compound  space group  case  functional  remark  log10 of the equilibrium concentration per lattice site at 400 °C (stoichiometric crystal)  log10 of the equilibrium concentration per lattice site at 400 °C (0.2 at.% excess Si)  log10 of the equilibrium concentration per lattice site at 400 °C (0.2 at.% excess W)
tungsten disilicide (WSi2)  I4/mmm, #139  Si interstitial, non-split, open-site interstitial, lowest E_f of those found  RPBE + dilute-defect thermodynamics with r2SCAN vibrations  not checked against measurements; may not be converged with the cell's size  -39.3  -34.2  -48.6